Within r²SCAN, a (100) film of Fe7Ni3 (about 13 Å thick ({110} on the underlying cubic axes)) is found to have a work function of 4.11 eV.

Within PBEsol, cobalt on the iron site in cubic TaRuFeAl (space group F$\bar{4}$3m) (substitution level 1/8) is found to have a calculated gap between filled and empty levels of 0.000 eV.

P substituting for Se in SrLaAsSe (space group R3m) (1 in 7) was studied in r²SCAN (remark: doubtful), where its net spin moment of the cell equals 0.499 μB and its largest spin moment on one atom equals 0.081 μB.

Within LAK, a neutral Pt vacancy in MgPt2Al (space group I4/mmm) (32-atom cell) is found to have a density of states within about 0.4 eV of the Fermi level of 0.280 states/eV per atom.

A (110)-cut slab of GaO (gallium monoxide) (~9 Å thick, outermost Ga replaced by Al) was studied in r²SCAN, where its work function equals 4.78 eV.

Within MACE-MPA-0 (machine-learned potential), the monoclinic Ti$_{3}$In$_{2}$Se$_{6}$(010) surface (space group C2/m) (10.6 Å thick) is found to have a surface energy of 0.44 J/m².

A (001)-cut slab of CsLiPbSe$_{2}$ (with a thickness of about 10 Å, orientation given in the ordered crystal's own axes) was studied in HSE06, where its ionization potential equals 4.11 eV.

Within r²SCAN, a neutral Sc vacancy (site 3 of 5) in Sc12ZrAl3 (space group P4/mmm) (32-atom cell, from the pure elements) is found to have a formation energy of 1.61 eV.